Calculated properties

cubic RuSi (Pm-3m), (123)[11-1] shear loading, all other σ$_{ij}$ = 0
functional: DFT (r2SCAN)
lowest phonon frequency at 7% shear strain (small-supercell wavevectors, translational modes excluded, negative if imaginary): 3.20 THz
lowest phonon frequency at 10.5% shear strain (small-supercell wavevectors, translational modes excluded, negative if imaginary): 1.37 THz

cubic ZrN (Fm-3m), uniaxial deformation normal to the (110) planes, Poisson effect suppressed
functional: DFT (r2SCAN)
remark: past the first instability in r2SCAN
lowest normal-mode frequency of a small supercell at tensile strain ε = 18% (centre-of-mass translations omitted, negative for an unstable mode): -1.13 THz
lowest normal-mode frequency of a small supercell at tensile strain ε = 21% (centre-of-mass translations omitted, negative for an unstable mode): -2.20 THz

tetragonal CuAl$_{2}$ (I4/mcm), C16 crystal, shear plane (110), shear direction [001], cell otherwise free to relax
functional: DFT (r2SCAN)
remark: past the first instability in r2SCAN
lowest phonon frequency at 24.5% shear strain (small-supercell wavevectors, translational modes excluded, negative if imaginary): -1.22 THz